Simulation summary

Task: estimate the DFT-r2SCAN result for NiAuBi [F-43m, cubic].
Answer: plasma frequency 6.28 eV, rms Fermi velocity 8.37 ×10⁵ m/s and resistivity times mean free path 10.5 ×10⁻¹⁶ Ω m²

Task: estimate the r2SCAN+rVV10 result for Rb3Bi2SbTe6 [C2/m, monoclinic].
Answer: hole mass (at 2° from a) 0.99 m_e, hole mass (along b) 1.2 m_e and hole mass (at 2° from the normal to the ab plane) 18 m_e

Task: estimate the DFT-r2SCAN result for LaCu2Al9 [I41/amd, tetragonal].
Answer: resistivity times mean free path along worst axis 20.4 ×10⁻¹⁶ Ω m²

Task: estimate the r2SCAN+rVV10 result for BaZr4Te8 [R-3m, rhombohedral].
Answer: elastic constant (C11) 73.8 GPa, elastic constant (C12) 17.2 GPa, elastic constant (C13) 14.8 GPa, elastic constant (C33) 32.6 GPa, elastic constant (C44) 14.1 GPa and elastic constant (C14) -7.3 GPa

Q: What does DFT-r2SCAN give for Ca3RhAl3Si2 [P-62m, hexagonal]?
A: The states at the Fermi level per eV per atom of its element (Ca 3d) is 0.54, the states at the Fermi level per eV per atom of its element (Rh 4d) is 0.54, the states at the Fermi level per eV per atom of its element (Al 3p) is 0.73 and the states at the Fermi level per eV per atom of its element (Si 3p) is 0.51.

Q: What does DFT-r2SCAN give for Cu3MoO3F3 [R3] (remark: elastically unstable)?
A: The density is 5.44 g/cm³.

Task: estimate the DFT-HSE06 result for K2AgCuF6 [Fm-3m, cubic].
Answer: theoretical band gap 1.22 eV

Task: estimate the DFT-r2SCAN result for Sc2ZrPtO [P4/mmm, tetragonal].
Answer: wavelength (dip in reflectance) 620 nm and reflectance (dip in reflectance) 47 %